DFT results

1. CoNi2 [C2/c]: DFT (PBEsol) (remark: without LO-TO splitting) highest optical phonon frequency at Γ 306 cm^-1
2. MnSnSb2O8 [Cmmm], O_i^{×}, pure-element reservoirs, 24-atom supercell: hybrid DFT (HSE06) (remark: not the ground state; doubtful: it includes the strain energy of another functional's geometry) defect formation enthalpy ΔHf 2.56 eV
3. (001)-oriented CoPd2 surface [Immm], film thickness 16.2 Å: DFT (r2SCAN) work function 4.45 eV
4. YScIn2N4 [P4mm]: DFT (PBEsol) formation energy -0.86 eV atom⁻¹
5. (010)-oriented Au4Sn2Bi3 surface [C2/m], film thickness 4.2 Å: DFT (r2SCAN) work function 4.48 eV
6. Ca6IrAg5 [C2/m], Cd_Ag (next to 8 Ca), 1 in every 15 substituted: DFT (r2SCAN) a 5.110 Å, lattice constant b 15.38 Å, length of lattice vector c 7.344 Å, mean distance between the dopant and its 8 nearest neighbours 3.193 Å, volume change per atom 0.458 %
7. BaPdCuGa2 [P4/nmm]: DFT (PBEsol) (remark: without LO-TO splitting) highest optical phonon frequency at Γ 202 cm^-1
8. Ba4Ca3MgGe4 [Pm]: DFT (LDA) (remark: doubtful: it includes the strain energy of another functional's geometry) energy relative to the composition-weighted average of BaCaGe and BaMgGe in their Pnma forms 2.850 meV/atom
9. ScCoZn [P31m], neutral Sc vacancy, 27-atom cell, from the pure elements: DFT (r2SCAN) (remark: doubtful) defect formation enthalpy ΔHf 0.94 eV
10. (110)-oriented Y3PdAg2 surface [P4/mmm], film thickness 5.0 Å: optB86b-vdW (remark: doubtful: it includes the strain energy of another functional's geometry) specific surface energy 1.16 J m⁻²
11. (100)-oriented Ag7Cu surface [Cmmm], film thickness 7.8 Å: DFT (PBEsol) work function 4.37 eV
12. (100)-oriented orthorhombic perovskite ZnGeO3 surface, film thickness 7.6 Å: vdW-DF-C09 theoretical bandgap energy 1.55 eV